Simulation summary

According to RPBE + defect scattering theory, a Li substitutional (Li_Mo) in Mo (Im-3m, No. 229) has a residual resistivity per atomic percent in the dilute limit of 4.09 μΩ cm per at.%.
According to r²SCAN + defect scattering theory, interstitial Ni (Ni_i) in Ni2 Si1 (Pnma, No. 62) (remark: not checked against measurements; a host atom left its site as it relaxed; may depend on the cell's size; another form has nearly the same energy) has a Δρ_0,avg/c in the dilute limit of 33.6 μΩ cm per at.%, a specific residual resistivity along the a axis (dilute limit) of 33.8 μΩ cm per at.%, a specific residual resistivity along the b axis (dilute limit) of 27.6 μΩ cm per at.% and a specific residual resistivity along the c axis (dilute limit) of 39.3 μΩ cm per at.%.
According to RPBE + defect scattering theory, Al at the Ti position (Al_Ti) in Si2 Ti1 (Fddd, No. 70) (cell axes in order of increasing length a, b, c) (remark: not checked against measurements) has a Δρ_0,avg/c in the dilute limit of 25.4 μΩ cm per at.%.
At the r²SCAN + defect scattering theory level, antisite Mo on the Si sublattice (Mo_Si) in Mo1 Si2 (I4/mmm, No. 139) (remark: not checked against measurements; only the initial slope, as a whole at.% may add far less; may not be converged with the cell's size; it's magnetic in only some functionals) shows a Δρ_0,avg/c in the dilute limit of 39.4 μΩ cm per at.%, a specific residual resistivity along the a axis (dilute limit) of 42.1 μΩ cm per at.% and a specific residual resistivity along the c axis (dilute limit) of 34.2 μΩ cm per at.%.
According to r²SCAN + defect scattering theory, an Ag interstitial defect (Ag_i) in Co1 Si2 (Fm-3m, No. 225) (remark: not checked against measurements) has a residual resistivity per atomic percent in the dilute limit of 9.16 μΩ cm per at.%.
According to LAK + defect scattering theory, Ag at the Si position (Ag_Si) in Ni1 Si1 (Pnma, No. 62) (remark: not checked against measurements) has a Δρ_0,avg/c in the dilute limit of 9.08 μΩ cm per at.%.
At the RPBE + defect scattering theory level, Mg on W's site in W (Im-3m) (remark: spin-orbit coupling would change it) shows a residual resistivity per atomic percent in the dilute limit of 5.90 μΩ cm per at.%.
At the PBEsol + defect scattering theory level, Pd vacancy in PdAl (P213) (remark: not checked against measurements) shows a residual resistivity per atomic percent in the dilute limit of 13.1 μΩ cm per at.%.